Ruddlesden-Popper Sr2ZrO4 (space group I4/mmm), at 8 GPa / rVV10 / calculated energy band gap 3.36 eV